Simulation summary

When Nb3P (space group #82) is calculated with r2SCAN, the net magnetization is 0.00 μB per atom.